When the reaction Mo(CO)6 → Mo(CO)5* + CO* at a full inhibitor layer of ethanethiol (bound by EtSH → C2H5S* + ½ H2; 5.0 per nm²) on bare TiN(100) (1.78 nm² cell, gas at 10 Pa) is calculated with transition-state theory on optB88-vdW//r²SCAN+rVV10 (remark: not checked against measurements; its electronic state is in doubt; with estimated vibrations), the log10 of the surface reaction rate constant relative to the adsorbed state, k in s⁻¹, T = 250 °C is -9.8.
When the reaction [C4H9O3P]H* + MoO2Cl2 → [C4H9O3P]MoOCl2(OH)* at a full inhibitor layer of butylphosphonic acid (bound by BuPO3H2 → PC4H10O3* + H*; 2.8 per nm²) on (0001) surface of wurtzite CoO bearing 5.7 bridging OH groups per square nanometre, representing cobalt native oxide (at a gas pressure of 10 Pa, in a 1.40 nm² simulation cell) is calculated with transition-state theory on HSE06-D3(BJ)//r²SCAN+rVV10 (remark: not checked against measurements; a chelated product may be lower; its electronic state is in doubt; the product can fall back, so it assumes a further step that takes 1 s; with estimated vibrations), the log10 of the site-normalized net reaction rate in s⁻¹ at 250 °C, with competing channels neglected is -8.8, the log10 of the site-normalized net reaction rate in s⁻¹ at 400 °C, with competing channels neglected is -9.7 and the log10 of the site-normalized net reaction rate in s⁻¹ at 550 °C, with competing channels neglected is -10.2.
When the reaction MoCl5 → MoCl5* (in which the surface's Si-Ge bond parts) on Si0.5Ge0.5(100)-(2×1), with one H on each dimer atom (1.22 nm² cell) is calculated with HSE06-D3(BJ)//r²SCAN+rVV10 (remark: r2SCAN+rVV10 missed its lab check on barriers; a structure isn't fully relaxed; one random arrangement of the alloy; other bonds change too), the activation barrier from the adsorbed state is 0.76 eV and the energy of the transition state with respect to the separated reactants is -0.32 eV.
We ran transition-state theory on rev-vdW-DF2//r²SCAN+rVV10 on the reaction Ru(acac)2* + H2 → RuH(acac)* + Hacac on amorphous Si3N4 with 4.3 NH2 and 4.3 NH per nm², carrying the product of N-H* + Ru(acac)3 → N-Ru(acac)2* + Hacac (at a gas pressure of 10 Pa, in a 2.33 nm² simulation cell) (remark: not checked against measurements; a higher saddle may lie on the way; an approximate top, which may be no true saddle; its edge-sharing tetrahedra may be unusually reactive; one patch of a glass that a learned potential made; the slab has a lower form) and found that its log10 of the site-normalized net reaction rate in s⁻¹ at 150 °C, with competing channels neglected is -13.9, its log10 of the site-normalized net reaction rate in s⁻¹ at 250 °C, with competing channels neglected is -9.8, its log10 of the site-normalized net reaction rate in s⁻¹ at 350 °C, with competing channels neglected is -7.3 and its log10 of the site-normalized net reaction rate in s⁻¹ at 450 °C, with competing channels neglected is -5.9.
When the reaction [C8H17O3P]H* + Hf(NMe2)4 → [C8H17O3P]Hf(NMe2)3* + HNMe2 (Hf(NMe2)4 = tetrakis(dimethylamido)hafnium) at a full inhibitor layer of octylphosphonic acid (bound by OctPO3H2 → PC8H18O3* + ½ H2; 5.4 per nm²), less one molecule per cell, on bare Cu(111) slab (at a gas pressure of 10 Pa, in a 1.48 nm² simulation cell) is calculated with transition-state theory on optB88-vdW//r²SCAN+rVV10 (remark: not checked against measurements; from a constrained structure, not a true saddle; the final products' energy is unknown; the reference layer relaxed to a lower form; with estimated vibrations), the log10 of the site-normalized net reaction rate in s⁻¹ at 150 °C, with competing channels neglected is -51.1, the log10 of the site-normalized net reaction rate in s⁻¹ at 250 °C, with competing channels neglected is -42.4 and the log10 of the site-normalized net reaction rate in s⁻¹ at 350 °C, with competing channels neglected is -36.4.
We ran transition-state theory on HSE06-D3(BJ)//r²SCAN+rVV10 on H2O adsorbed on a full inhibitor layer of 1-octanethiol (bound by OctSH + OH* → C8H17S* + H2O; 4.2 per nm²) on amorphous HfO2 with 6.7 OH per nm² (1.19 nm² cell) (remark: r2SCAN+rVV10 missed its lab check on layers' densities and losses; one patch of a glass that a learned potential made) and found that its Arrhenius E$_a$ for molecular desorption at 250 °C is 0.90 eV, its log10 of the molecular desorption rate constant in s⁻¹ at 150 °C is 5.9, its log10 of the molecular desorption rate constant in s⁻¹ at 250 °C is 8.0, its log10 of the molecular desorption rate constant in s⁻¹ at 350 °C is 9.4 and its log10 of the molecular desorption rate constant in s⁻¹ at 450 °C is 10.3.
We ran transition-state theory on HSE06-D3(BJ)//r²SCAN+rVV10 on the reaction Ru(C5H5)* + H2 → RuH* + CpH on a-Al$_2$O$_3$, 7.2 OH·nm⁻², with O-Ru(C$_5$H$_5$)* from ruthenocene (O-H* + RuCp2 → O-Ru(C$_5$H$_5$)* + CpH) (at a gas pressure of 10 Pa, in a 1.11 nm² simulation cell) (remark: not checked against measurements; a bond of the adsorbed molecule is much longer than in the gas; a lower path may exist; its electronic state is in doubt; one patch of a glass that a learned potential made; the product can fall back, so it assumes a further step that takes 1 s; the slab has a lower form; with estimated vibrations) and found that its log10 of the site-normalized net reaction rate in s⁻¹ at 150 °C, with competing channels neglected is -15.7, its log10 of the site-normalized net reaction rate in s⁻¹ at 250 °C, with competing channels neglected is -14.9, its log10 of the site-normalized net reaction rate in s⁻¹ at 350 °C, with competing channels neglected is -14.4 and its log10 of the site-normalized net reaction rate in s⁻¹ at 450 °C, with competing channels neglected is -14.0.
When the reaction [C7H5O2]* + Ru(tmm)(CO)3 → [C7H5O2]Ru(tmm)(CO)2* + CO (Ru(tmm)(CO)3 = tricarbonyl(trimethylenemethane)ruthenium) at a full inhibitor layer of benzoic acid (bound by PhCOOH + OH* → C7H5O2* + H2O; 3.4 per nm²), less one molecule per cell, on a-SiO$_2$ slab with 4.1 surface OH per nm² (supercell area of 1.45 nm²) is calculated with rev-vdW-DF2//r²SCAN+rVV10 (remark: not checked against measurements; an unconfirmed saddle; one patch of a glass that a learned potential made; the slab has a lower form), the energy of the transition state with respect to the separated reactants is 1.04 eV and the activation barrier from the adsorbed state is 1.80 eV.